DFT results

CuAsTe3 [Cmc21], (100) surface, 8.5 Å film by HSE06 => ionization energy 5.00 eV
YSbS3 (0 1 0) [P21/m], 12.2 Å thin film by PBEsol => ionization energy 5.00 eV
Ba2Sr2P2O [I4/mmm], (100) surface, 9.6 Å film by r2SCAN => ionization energy 2.27 eV
BiGaSe3 [P21/m], (010) surface, 15.6 Å film by HSE06 (remark: doubtful: the cells may differ in a second way, such as a distortion that only some of them made, so their differences needn't come from the stated change) => ionization energy 5.62 eV
In2F3 (0 1 0) [C2/m], 6.5 Å thin film by r2SCAN => ionization energy 5.31 eV
ZnSnO3 [Pnc2], (010) surface, 11.7 Å film by r2SCAN => ionization energy 6.11 eV
YAgS2 [P3m1], (11-20) surface, 10.0 Å film by r2SCAN => ionization energy 5.24 eV
SnAu2F8 [P-1], sheet, 2 layers by rVV10 => ionization energy 9.00 eV
BiSb3SeTe5 [Cm], two-dimensional crystal, 1-layer by r2SCAN+D3(BJ) (remark: doubtful) => ionization energy 5.13 eV
La2GeI2 [R-3m], two-dimensional crystal, N = 2 layers by LDA => ionization energy 5.06 eV
Al2GaAs3 (0 1 0) [Cmc21], 10.4 Å thin film by HLE17 => ionization energy 6.48 eV
MgSrSe2 (11-20) [R-3m], 10.3 Å thin film by r2SCAN+SOC => ionization energy 4.38 eV
W2S2SeTe [Cm], two-dimensional crystal, 1-layer by MS-B86bl (remark: doubtful) => ionization energy 5.34 eV
MoZnF6 (11-20) [R-3], 5.2 Å thin film by r2SCAN+rVV10 => ionization energy 6.44 eV
ordered Mg0.5Zn0.5O (0 1 0) [Pmc21], 11.2 Å thin film by WC => ionization energy 5.03 eV
Rb2TeAt6 [I4/m], (101) surface, 20.2 Å film by HSE06 => ionization energy 5.88 eV